{"compound": "GaN", "system": "(Li_i + Mn_Ga) complex, charge 0, spin 5/2, about Cs symmetry, nucleus: Ga with 4 N at 1.90 to 1.96 Å, 3.09 Å from the atom with the most spin, mean of 2 alike", "method": "HSE", "⁶⁹Ga quadrupole coupling constant [MHz]": -10.5, "asymmetry parameter of the electric-field-gradient (EFG) tensor": 0.62, "spin density integrated over the atom's Voronoi cell [electrons]": 0.012, "atomic s spin population ρs (PAW sphere) [electrons]": 0.003, "spin-up minus spin-down p occupation in the atom's PAW sphere [electrons]": 0.003, "d contribution to the site's PAW-sphere spin magnetisation [electrons]": 0.004}
{"compound": "β-Ga2O3", "system": "(V_Ga + Sn_Ga) complex, charge 0, spin 1, on the Ga site with 4 O at a mean 1.84 Å and the Ga site with 4 O at a mean 1.84 Å, about C2h symmetry, nucleus: Ga with 4 O at 1.82 to 1.86 Å, 4.28 Å from the atom with the most spin, mean of 2 alike", "method": "r²SCAN on HSE06 geometries", "⁶⁹Ga quadrupole coupling constant [MHz]": 15.0, "spin density integrated over the atom's Voronoi cell [electrons]": 0.000}